First-principles data

Formula & System & Method & Remark & Length of the newly formed Zn-Cl bond in the product [Å] \\
\hline
hydroxylated wurtzite ZnO(0001), with 5.6 bridging OH per nm² & etch step *Zn + *OH + HCl(g) → *Zn-Cl + H2O(g) (HCl turning OH into H2O), lateral cell area of 1.08 nm² & r2SCAN+rVV10 & the polar slab has an unscreened field & 2.45 \\